Calculated properties

Crystal & Symmetry & Case & Theory & Result \\
\hline
FeCrBr$_4$ & P2$_1$2$_1$2 & - & r2SCAN+U+rVV10 & net magnetization 0.0 Bohr magnetons per atom \\
KNaTi$_2$O$_5$ & Cmme & - & HSE & theoretical band gap 4.8 eV \\
Y$_8$As$_3$I$_8$ & R$\bar{3}$m & - & r2SCAN+rVV10 & net magnetization 0.0 Bohr magnetons per atom \\
LaFe$_3$CoB$_4$ & Pc & treated as non-magnetic & r²SCAN & ΔH$_f$ -0.3 eV per atom \\